Computed values

tetragonal Ta2TiNi (P4mm, no. 99), on the lattice of Zr2TiNi / WC / density of states N(E) averaged over approximately E_F ± 0.2 eV: 0.906 states/eV per atom / Fermi velocity averaged over the Fermi surface: 2.897 10⁵ m/s
rhombohedral Cd3SnTe4 (R-3m, no. 166), on the lattice of Pb3SnTe4 / DFT (LDA) / density of states N(E) averaged over approximately E_F ± 0.2 eV: 0.285 states/eV per atom
Mg3La (Fm-3m) / DFT-r2SCAN (remark: doubtful: the k-mesh, or the interpolation on it, may be too coarse) / density of states N(E) averaged over approximately E_F ± 0.2 eV: 0.428 states/eV per atom / Fermi velocity averaged over the Fermi surface: 6.508 10⁵ m/s
trigonal HfTi2S2Se4 (P3m1, no. 156) / DFT-r2SCAN / density of states N(E) averaged over approximately E_F ± 0.2 eV: 0.146 states/eV per atom
tetragonal BaCuAl3 (I4mm, no. 107) / DFT-r2SCAN / density of states N(E) averaged over approximately E_F ± 0.2 eV: 0.420 states/eV per atom / direction-averaged ω_p: 5.044 eV / ω_p (basal plane): 5.391 eV / bare c-axis plasma frequency ω_p,c: 4.263 eV / (ρλ)_avg over directions: 13.90 10⁻¹⁶ Ω m² / basal-plane ρλ: 11.87 10⁻¹⁶ Ω m²
tetragonal LaRuCoAs2 (I-4m2, no. 119), on the lattice of SrRuCoAs2 / r2SCAN+SOC / density of states N(E) averaged over approximately E_F ± 0.2 eV: 0.481 states/eV per atom
orthorhombic diindium selenide (In2Se) (Cmcm, no. 63) / r2SCAN+SOC / density of states N(E) averaged over approximately E_F ± 0.2 eV: 0.217 states/eV per atom
rhombohedral MgHf2C (R3m, no. 160) / DFT-PBEsol / density of states N(E) averaged over approximately E_F ± 0.2 eV: 0.616 states/eV per atom / Fermi velocity averaged over the Fermi surface: 3.228 10⁵ m/s / G_H: 32.80 GPa / isotropic Young's modulus in the Voigt–Reuss–Hill (VRH) scheme: 88.86 GPa / direction-averaged ω_p: 3.740 eV / ω_p (basal plane): 4.224 eV
Si3C (C2/m) / GFN1-xTB (tight binding) / density of states N(E) averaged over approximately E_F ± 0.2 eV: 0.325 states/eV per atom
rhombohedral Nb2CuC (R-3m, no. 166), on the lattice of Nb2AuC / DFT-PBEsol / density of states N(E) averaged over approximately E_F ± 0.2 eV: 0.592 states/eV per atom / Fermi velocity averaged over the Fermi surface: 3.919 10⁵ m/s
tetragonal Cr4C5 (I4/m, no. 87) / DFT (LDA) / density of states N(E) averaged over approximately E_F ± 0.2 eV: 0.831 states/eV per atom
monoclinic W2TiC3 (Cm, no. 8) / optB86b-vdW / density of states N(E) averaged over approximately E_F ± 0.2 eV: 0.569 states/eV per atom
rhombohedral W2GaC (R3m, no. 160), +2.4% biaxial strain in the (0001) plane / DFT-HSE06 / density of states N(E) averaged over approximately E_F ± 0.2 eV: 0.438 states/eV per atom / Fermi velocity averaged over the Fermi surface: 6.238 10⁵ m/s / mean biaxial stress (tension positive): 6.891 GPa
tetragonal Ag2Cu5 (I4/mmm, no. 139) / AM05 / density of states N(E) averaged over approximately E_F ± 0.2 eV: 0.293 states/eV per atom
tetragonal Zr5Co (P4/mmm, no. 123) / LDA (VWN) / density of states N(E) averaged over approximately E_F ± 0.2 eV: 1.121 states/eV per atom
trigonal ZrTaSeTe3 (P3m1, no. 156), +1% biaxial strain in the (0001) plane, other dimensions held / r2SCAN+D3(BJ) / density of states N(E) averaged over approximately E_F ± 0.2 eV: 0.475 states/eV per atom / ΔE vs. the undeformed cell: 2.021 meV/atom / mean biaxial stress (tension positive): 1.110 GPa
WC-type molybdenum monophosphide, +2% biaxial strain in the (11-20) plane / DFT-HSE06 / density of states N(E) averaged over approximately E_F ± 0.2 eV: 0.293 states/eV per atom / Fermi velocity averaged over the Fermi surface: 7.783 10⁵ m/s / ΔE vs. the undeformed cell: 18.53 meV/atom / mean biaxial stress (tension positive): 10.30 GPa
tetragonal Sc3HgGa2 (P4/mmm, no. 123) / DFT-HSE06 / density of states N(E) averaged over approximately E_F ± 0.2 eV: 0.386 states/eV per atom / G_H: 41.94 GPa / isotropic Young's modulus in the Voigt–Reuss–Hill (VRH) scheme: 107.9 GPa / elastic tensor component C11: 116.8 GPa / elastic tensor component C12: 60.34 GPa / elastic tensor component C13: 74.80 GPa
tetragonal Pd4Au3Al (I4/mmm, no. 139) / r2SCAN+SOC / density of states N(E) averaged over approximately E_F ± 0.2 eV: 0.199 states/eV per atom
orthorhombic NbPd2 (Immm, no. 71), -3% biaxial strain in the (100) plane / DFT-r2SCAN / density of states N(E) averaged over approximately E_F ± 0.2 eV: 0.578 states/eV per atom / Fermi velocity averaged over the Fermi surface: 5.112 10⁵ m/s / ΔE vs. the undeformed cell: 28.89 meV/atom / mean biaxial stress (tension positive): -9.421 GPa
rhombohedral ScSnO2 (R-3m, no. 166) / SOGGA / density of states N(E) averaged over approximately E_F ± 0.2 eV: 0.105 states/eV per atom
tetragonal LaNiSi (I41md, no. 109) / DFT (LDA) / density of states N(E) averaged over approximately E_F ± 0.2 eV: 0.754 states/eV per atom
rhombohedral LaAgNiZn (R3m, no. 160), on the lattice of LaRhNiZn / DFT-HSE06 / density of states N(E) averaged over approximately E_F ± 0.2 eV: 0.481 states/eV per atom / Fermi velocity averaged over the Fermi surface: 5.492 10⁵ m/s
orthorhombic AlCu (Cmcm, no. 63) / DFT-r2SCAN / density of states N(E) averaged over approximately E_F ± 0.2 eV: 0.268 states/eV per atom / Fermi velocity averaged over the Fermi surface: 9.998 10⁵ m/s / direction-averaged ω_p: 8.300 eV / (ρλ)_avg over directions: 8.695 10⁻¹⁶ Ω m²